Calculated properties

At the PBE0@PBE level, GeSi5 (I-4m2, No. 119) (1 GPa) shows a calculated smallest direct gap of 1.736 eV. According to PET-OMAD-S (machine-learned potential), YSc3Sb4 (R-3m, No. 166) has a lowest optical phonon at the zone centre (negative if imaginary) of 71.44 cm⁻¹. At the optB88-vdW level, NbPt3SSe7 (Pm, No. 6) shows a density of states within about 0.4 eV of the Fermi level of 0.361 states/eV per atom. At the PET-OMAD-S (machine-learned potential) level, IrCu2Al6 (P2/m, No. 10) shows an energy of formation of -0.2 eV/atom. According to PET-OMAD-S (machine-learned potential), PtCoO2 delafossite ((11-20) in-plane biaxial strain of -0.75%) has an energy relative to the unstrained cell of 1.982 meV/atom and a mean in-plane stress, positive in tension of -4.200 GPa. At the DFT-r2SCAN level, Ni3Sb (Pm-3m, No. 221) shows a lowest optical phonon at the zone centre (negative if imaginary) of 146.8 cm⁻¹. At the DFT-PBE level, Zn3As2O8 (C2/c) (on the lattice of Zn3P2O8) shows a mean distance to the nearest neighbour of 1.767 Å and a mean distance from the As site to its 4 nearest neighbours of 1.726 Å. At the EAM (force field) level, Co3PtNi3 (R3m, No. 160) shows a shear modulus (Hill average) of 63.01 GPa, a Young's modulus (Hill average) of 169.3 GPa, an elastic constant C11 of 285.6 GPa, an elastic constant C12 of 139.6 GPa, an elastic constant C13 of 117.8 GPa and an elastic constant C33 of 298.9 GPa.